{"compound": "gas-phase ligand-exchange reaction In(CH3)3 + SiH3N(CH3)2 → In(N(CH3)2)(CH3)2 + SiH3CH3", "method": "ωB97X-D3(BJ)", "d(In–N) of the new bond in the first product [Å]": 2.02, "MBO of the newly formed In–N bond in product 1": 0.99, "first product's Hirshfeld charge on indium [e]": 0.60, "r(Si–C) for the bond formed in the second product [Å]": 1.87, "second-product Mayer bond order for the newly created Si–C bond": 1.10, "Si Hirshfeld charge (product 2) [e]": 0.31}